Calculated properties

Within r2SCAN ΔSCF on r2SCAN+rVV10 geometries, a surface Ru atom (bonded to 6 Al and 4 Ru, and to 2 C of the adsorbate; 0.2 Å above the adsorbate-free surface's top heavy atom; one of 2 alike) beside intact adsorbed RuCp2 on bare RuAl(110) surface (at a coverage of 1.00/nm²) (remark: its lab check passed, but had no case like this; partly dissociated, with a bond stretched by over 18%; at best metastable, as a reacted form is lower) is found to have an EB(Ru 3d5/2) − EB(substrate Ru 3d5/2) of 0.30 eV, a Ru 3d5/2 CLS in the initial-state approximation, relative to the substrate peak of 0.33 eV and a final-state contribution to the Ru 3d5/2 core-level shift relative to the substrate peak of -0.03 eV. A Ru atom (bonded to 10 C) of intact adsorbed Ru(EtCp)2 on hydroxylated monoclinic ZrO2(-111), with 4.5 bridging OH per nm² (coverage 0.75 per nm²) was studied in HSE06 ΔSCF on r2SCAN+rVV10 geometries (remark: not checked against measurements; less sure for a transition metal in a compound), where its core-level Ru 3d5/2 binding-energy shift (relative to Ru bonded to 10 C in gaseous Ru(EtCp)2) equals -0.43 eV.